Calculated properties

aqueous oxidation of the Si-As bond of SiH2(OH)-AsH2 (a cluster model of arsenic-doped silicon) by H2O2 with HF, 3 further explicit waters, etchant at 1 mol/L, its parts already together, a second alternative to the lowest path found, multistep oxidation
functional: PBE0-D3(BJ)/SMD//B3LYP-D4
remark: this method missed its lab check
ΔG‡ at 25 °C (maximum rise in G from the reactants or any prior minimum): 92.5 kJ/mol